additional F adatom on Ir(111) already carrying 13.6 F atoms/nm², 1.03 nm² surface supercell; optB88-vdW//rev-vdW-DF2 (remark: the same calculation in rev-vdW-DF2 missed its lab check on clean surfaces); adsorption energy (negative if bound): -3.51 eV; change in adsorption energy from the clean surface (positive if weaker): 0.10 eV
MoF6 over chlorinated rutile TiO2(110) bearing Cl at 2.6 nm⁻² in terminal and 2.6 nm⁻² in bridging sites, associative (non-dissociative) adsorption at 0.87 nm⁻²; HSE06-D3//r²SCAN+rVV10 (remark: not checked against measurements; depends on the slab's thickness); adsorption energy (negative if bound): -0.85 eV
SiMe3F adsorbed on bare Mo(110), associative (non-dissociative) adsorption at 0.89 nm⁻²; vdW-DF2 (remark: the same calculation in r2SCAN+rVV10 missed its lab check; at best metastable, as a reacted form is lower in r2SCAN+rVV10); adsorption energy (negative if bound): -0.47 eV
AlCl3 adsorbed on the hydroxylated monoclinic ZrO2 (-111) surface (4.5 bridging OH/nm²), associative (non-dissociative) adsorption at 0.75 nm⁻²; RPBE-D3//r²SCAN+rVV10 (remark: not checked against measurements; counts from the monomer, though the vapour can be largely dimers; a bond of the surface opens); adsorption energy (negative if bound): -3.01 eV
C2H6 adsorption complex on an amorphous SiO2 surface carrying Si-CH3 groups (4.1 groups/nm²), associative (non-dissociative) adsorption at 0.69 nm⁻²; RPBE-D3//r²SCAN+rVV10 (remark: not checked against measurements; one small patch, and a learned potential made the glass); adsorption energy (negative if bound): -0.37 eV
OH adsorbed on the clean Co(0001) surface, associative (non-dissociative) adsorption at 1.19 nm⁻²; RPBE (remark: the same calculation in r2SCAN+rVV10 missed its lab check); adsorption energy (negative if bound): -3.04 eV
SiF2(CH3)2* on W(110); optB88-vdW//rev-vdW-DF2 (remark: the same calculation in rev-vdW-DF2 missed its lab check); adsorption energy (negative if bound): -0.53 eV; formation energy (against CH4(g), SiH4(g), HF(g) and H2(g)): -2.97 eV
MeSO3H adsorbed on TiN(111), with a full layer of NH in the places of the next N, coverage 1.08 per nm², intact; r²SCAN+rVV10 (remark: not checked against measurements; an idealized termination; at best metastable, as a reacted form is lower in r2SCAN+rVV10); adsorption energy (negative if bound): -0.79 eV
BCl3 on the (0001) face of β-Si3N4 with surface densities of 6.0 nm⁻² F and 6.0 nm⁻² NH, associative (non-dissociative) adsorption at 0.67 nm⁻²; r²SCAN+rVV10 (remark: not checked against measurements); adsorption energy (negative if bound): -0.39 eV
SiMe3(NHSiMe3) adsorbed on bare Ge(100), with buckled dimers (p(2×2)), associative (non-dissociative) adsorption at 0.78 nm⁻²; rev-vdW-DF2//r²SCAN+rVV10 (remark: the same calculation in r2SCAN+rVV10 missed its lab check); adsorption energy (negative if bound): -0.61 eV
SiCl4 on a free-standing WSe2 monolayer, associative (non-dissociative) adsorption at 0.66 nm⁻²; RPBE-D3//r²SCAN+rVV10 (remark: not checked against measurements); adsorption energy (negative if bound): -0.46 eV
Ir(EtCp)(cod) adsorbed on Si-terminated IrSi(011) (axes b < a < c), cod: 1,5-cyclooctadiene; rev-vdW-DF2 (remark: this method missed its lab check); adsorption energy (negative if bound): -1.38 eV; formation energy (against Ir(s), CH4(g) and H2(g)): 14.01 eV
H2 adsorbed on Si(100)-(2×1), with one H on each dimer atom, coverage 0.85 per nm², intact; ωB97M-V//r²SCAN+rVV10 (remark: not checked against measurements); adsorption energy (negative if bound): -0.08 eV
Si/Ti-terminated Ti5Si3(0001) with adsorbed C2H6; optB88-vdW//rev-vdW-DF2 (remark: the same calculation in rev-vdW-DF2 missed its lab check; the program warned about an electronic state); adsorption energy (negative if bound): -0.40 eV; formation energy (against CH4(g) and H2(g)): 0.32 eV
AlH2F adsorbed on Al/Ir-terminated IrAl(110); rev-vdW-DF2 (remark: this method missed its lab check; a bond is so stretched that an adsorbate may be little more than its pieces); adsorption energy (negative if bound): -3.53 eV; formation energy (against Al(s), HF(g) and H2(g)): -3.97 eV
PH3 + clean bixbyite Y2O3(111) system, associative (non-dissociative) adsorption at 0.52 nm⁻²; HSE06-D3//r²SCAN+rVV10 (remark: not checked against measurements); adsorption energy (negative if bound): -0.74 eV
H2S on hydroxylated β-Ga2O3(010) (5.8 terminal and 5.8 bridging OH per nm²), associative (non-dissociative) adsorption at 0.73 nm⁻²; rev-vdW-DF2//r²SCAN+rVV10 (remark: not checked against measurements); adsorption energy (negative if bound): -0.51 eV
Si2Cl6 on clean InP(110), associative (non-dissociative) adsorption at 0.68 nm⁻²; rev-vdW-DF2//r²SCAN+rVV10 (remark: the same calculation in r2SCAN+rVV10 missed its lab check; at best metastable, as a reacted form is lower in r2SCAN+rVV10); adsorption energy (negative if bound): -1.01 eV
hexafluoroacetylacetone (enol) adsorbed on bare NiAl(110), associative (non-dissociative) adsorption at 1.08 nm⁻²; r²SCAN+rVV10 (remark: this method missed its lab check); adsorption energy (negative if bound): -1.62 eV
additional CH3 on Rh(111) already covered with 6.0 CH3/nm², 1.01 nm² surface supercell; rev-vdW-DF2 (remark: this method missed its lab check on clean surfaces); adsorption energy (negative if bound): -1.96 eV; change in adsorption energy from the clean surface (positive if weaker): 0.17 eV
InMe3 adsorbed on fluorinated α-Al2O3(0001), with 15.3 bridging F per nm², associative (non-dissociative) adsorption at 0.73 nm⁻²; r²SCAN+rVV10 (remark: not checked against measurements); adsorption energy (negative if bound): -0.45 eV
SiH4 adsorbed on the clean C54 TiSi2(001) surface, associative (non-dissociative) adsorption at 0.64 nm⁻²; RPA@PBEsol//r²SCAN+rVV10 (remark: not checked against measurements; the thin slab distorts; the surface is metastable, as it has a lower form); adsorption energy (negative if bound): -0.58 eV
Ru(EtCp)2 adsorbed on Si0.5Ge0.5(100)-(2×1), with one H on each dimer atom, associative (non-dissociative) adsorption at 0.82 nm⁻²; HSE06-D3//r²SCAN+rVV10 (remark: not checked against measurements; one random arrangement of the alloy); adsorption energy (negative if bound): -0.79 eV
HF adsorbed on Al-terminated Al3Ti(110); optB88-vdW//rev-vdW-DF2 (remark: the same calculation in rev-vdW-DF2 missed its lab check); adsorption energy (negative if bound): -0.27 eV